Computed values

amorphous multicomponent oxide with In, Ga and Zn cations in a mole ratio of 1:3:6, 20 non-hydroxyl O atoms (those within 4 Å of the defect) at an O vacancy holding two H (charge +2; as one H on metal and a hydroxyl; the missing O was bonded to 1 Ga and 3 Zn; nearest metals Ga at 1.8 Å, Zn at 2.1 Å, Zn at 2.3 Å, Zn at 2.8 Å and Zn at 3.3 Å) | r2SCAN (remark: not checked against measurements; a learned potential made the glass; the structure isn't a minimum in HSE06; without the cell's charged background, about 0.2 eV higher per unit of positive charge) | average defect-induced change in the initial-state O 1s binding energy of the same atoms 0.15 eV
rock salt PZr | RPBE | unit-cell parameter a 5.3193 Å [experimental value: a = 5.27 Å (NaCl type)]
hydroxylated monoclinic ZrO2(-111), with 4.5 bridging OH per nm², reaction [C4H8O]H* + MoO2Cl2 → [C4H8O]MoO2Cl* + HCl at a full inhibitor layer of butanal (bound by butanal + H* → C4H9O*; 3.0 per nm²), 1.33 nm² cell, gas at 10 Pa | transition-state theory on HSE06-D3(BJ)//r2SCAN+rVV10 (remark: not checked against measurements; with estimated vibrations) | Arrhenius activation energy of the reaction from the adsorbed state at 400 °C 0.34 eV | log10 k_fwd (k_fwd in s⁻¹, adsorbed reactant) at 400 °C 10.7 | decadic logarithm of the reverse reaction rate constant, k in s⁻¹, at 400 °C 7.8 | log10 of the reaction probability at 400 °C 0.0
wurtzite GaN, P-for-N substitution adjacent to a P-for-N substitution, charge 0 | r2SCAN (remark: such values missed their lab check, which had only other elements) | initial-state ΔBE(Ga 2p) vs. defect-free crystal (single atom at r = 1.5 Å from defect center) 0.16 eV | initial-state EB(defective) − EB(pristine) for Ga 2p, averaged over 4 atoms 2.7 Å from the defect center 0.11 eV | initial-state EB(defective) − EB(pristine) for Ga 2p, averaged over 2 atoms 3.6 Å from the defect center 0.11 eV | initial-state EB(defective) − EB(pristine) for Ga 2p, averaged over 2 atoms 3.7 Å from the defect center 0.08 eV
elementary step Si3H8* + * → SiH3SiH2SiH2* + H* on Mo5Si3(110) with Si termination | RPBE//rev-vdW-DF2 (remark: it probably has a faster way to split; no saddle, as the path falls straight to the products; a reactant or product has no intact minimum; further bonds break past the saddle) | highest energy on the proposed pathway, relative to the vapour-phase reactant -0.59 eV
amorphous multicomponent oxide with In, Ga and Zn cations in a mole ratio of 1:3:2, O atom (bonded to 1 In, 1 Ga and 2 Zn at 1.91 to 2.20 Å), defect-free, quenched sample 7 | r2SCAN (remark: such values missed their lab check; a learned potential made the glass) | nuclear quadrupole coupling constant C_Q of ¹⁷O -3.08 MHz | EFG asymmetry parameter η 0.80
C54-TiSi2(111) slab with one H atom substituted at the Ti site 1.0 Å below its Si-terminated surface, axes a < b < c, H sits at the side of the vacancy, whose formation is included | r2SCAN+rVV10 on rescaled rev-vdW-DF2 geometries (remark: the same calculation in rev-vdW-DF2 missed its lab check on pure metals; the clean surface is partly reconstructed) | substitution energy (H taken from gaseous ½ H2, Ti returned to solid Ti) 2.53 eV | energy change on moving the impurity to this site from an equivalent site 4.7 Å below the surface -1.60 eV
La,Ti-codoped t-HfO2 (P42/nmc) with 12.5% La and 6.25% Ti on the cation sublattice and 3.12% of O sites vacant for charge compensation, stress-free, one quasi-random Hf26La4Ti2O62 cell | PBEsol (remark: not checked against measurements; the tetragonal cell is distorted, and is tetragonal only on average) | smallest of the three pseudocubic lattice parameters 5.117 Å | median of the three pseudocubic lattice parameters 5.143 Å | longest pseudocubic lattice constant 5.166 Å
β-ZrF4(100) with one ZrF4 adunit, ligand transfer F* + SiHCl(CH3)2 → Cl* + SiHF(CH3)2, which hands Cl to the added Zr atom (originally bonded to 6 F), 1.54 nm² cell | r2SCAN+rVV10 | r(Cl-Zr) at the TS, bond formed 2.52 Å | r(Si-F) at the TS, bond formed 1.96 Å | Si-Cl separation at the saddle point (bond broken in the reaction) 2.49 Å | F-Zr separation at the saddle point (bond broken in the reaction) 2.05 Å | lower limit of the imaginary vibrational frequency at the transition state 190 cm^-1
NiSi (Pnma, orthorhombic), Zn interstitial migration, axes b < a < c | optB86b-vdW on r2SCAN geometries (remark: not checked against measurements) | diffusion barrier along [010] 1.35 eV | Em in the (100) plane 1.56 eV | migration barrier in all three dimensions 1.78 eV | highest saddle-point energy along the Zn diffusion path relative to bulk Zn 3.64 eV
gas-phase ion-pair formation e⁻ + Sb(vinyl) → Sb⁻ + C2H3⁺ + e⁻ | B2GP-PLYP-D3(BJ)//ωB97X-D3(BJ) (remark: not checked against measurements) | thermodynamic energy threshold E_thr at 0 K 10.08 eV
the reaction TaNCl3* + H* → TaNCl2* + HCl* on N-terminated ε-TaN(10-11) | harmonic transition-state theory on rev-vdW-DF2 (remark: this method missed its lab check on barriers; probably too high; only an estimate, as no saddle converged; a reactant or product has no intact minimum) | lg(kf/s⁻¹) at 200 °C, site-normalised, unit coverages -17.4 | lg(kf/s⁻¹) at 300 °C, site-normalised, unit coverages -11.7 | lg(kf/s⁻¹) at 400 °C, site-normalised, unit coverages -7.7
beta-N4Si3 (P63/m, hexagonal), vacant N site adjacent to a B-for-Si substitution, charge +1, spin 1/2, on the N site with 3 Si at a mean 1.73 Å, about Cs symmetry, nucleus: N with 3 Si at 1.73 to 1.75 Å, 3.36 Å from the atom with the most spin, mean of 2 alike | r2SCAN on HSE06 geometries (remark: this charge is never the stable one; in a test radical the isotropic part was over 25% off the all-electron value) | isotropic part of the nitrogen-14 hyperfine tensor 1.68 MHz | nitrogen-14 anisotropic hyperfine parameter (A∥ − a)/2 1.09 MHz
Mo(C6H6)2/t-MoSi2(112) (Si-terminated) | rev-vdW-DF2 | zero-point energy change on adsorption (ΔZPE) 0.07 eV | net Bader charge of the adsorbate 0.36 e | work function change upon adsorption at one adsorbate per 1.65 nm² -1.38 eV | highest harmonic vibrational frequency of the adsorbate 3100 cm^-1
gaseous CHCl2I, name: dichloroiodomethane | ωB97M-V without VV10//ωB97X-D3(BJ) (remark: not checked against measurements) | isotropic static electronic polarizability 11.4 Å3
Si(001)-(2×1) with all other surface sites capped by H, reaction SiH2CH3* → SiH* + CH4(g) (elimination from an adsorbed fragment; the group's CH3 leaves with one of its own H atoms) at the two atoms of one dimer (Si-SiH2CH3 and Si-H), 2.36 nm² cell | transition-state theory on HSE06-D3(BJ)//r2SCAN+rVV10 (remark: not checked against measurements) | log10 k (k in s⁻¹) at 400 °C -7.3 | log10 k (k in s⁻¹) at 600 °C -2.5 | log10 k (k in s⁻¹) at 800 °C 0.5 | log10 k (k in s⁻¹) at 1000 °C 2.5